According to r2SCAN+rVV10, a bilayer of GaSe-type GaInSe2 (Se-Ga-In-Se from the bottom) on GaSe-type GaInSe2 (Se-In-Ga-Se from the bottom) in AbbA AbbA stacking (sites lettered from the bottom, anions in capitals) (remark: not checked against measurements) has a total energy minus that of the AbbA BccB stacking sequence of 78.93 meV per unit cell and a vdW gap d_vdW (atomic plane to atomic plane) of 3.972 angstrom.

According to r2SCAN+rVV10, a bilayer of GaSe-type Ga2SSe (S-Ga-Ga-Se from the bottom) on GaSe with its upper layer shifted 5/12 of the cell's long diagonal from AbbA AbbA stacking (sites lettered from the bottom, anions in capitals, strained to a common lattice, AbbA BccB is at 1/3) (remark: not checked against measurements) has a total energy minus that of the AbbA BccB stacking sequence of 8.39 meV per unit cell, a vdW gap d_vdW (atomic plane to atomic plane) of 3.293 angstrom and an electrostatic potential jump from the vacuum below to the vacuum above of 204.6 mV.